Calculated properties

With LAK with a full core hole on r2SCAN geometries, we obtain for an O atom (neighbours Ga at 1.84 Å (which has 4 O), Zn at 1.94 Å (4 O), In at 2.08 Å (5 O); 3.29 Å from the defect) at an O vacancy (charge 0; the missing O was bonded to 1 In, 1 Ga and 1 Zn; nearest metals Zn at 1.6 Å, Ga at 1.8 Å, In at 2.5 Å, Zn at 2.6 Å and In at 3.1 Å) in low-density amorphous InGaZnO₄ (5.24 g/cm³) (1 eV smearing, energy calibration from the experimental ZnO peak position) (remark: not checked against measurements; a learned potential made the glass) a peak cross-section of the O K-edge absorption (1st of 2 peaks) of 1.28 Mb and a peak cross-section of the O K-edge absorption (2nd of 2 peaks) of 0.41 Mb.